DFT results

Hf2SnGeO8 (I-4m2, #119) by HSE → formation energy from the elements -2.60 eV per atom